InGaO3 (space group P63/mmc), neutral In-on-Ga antisite, 30-atom cell, from the pure elements; DFT (PBE); defect formation energy: 1.06 eV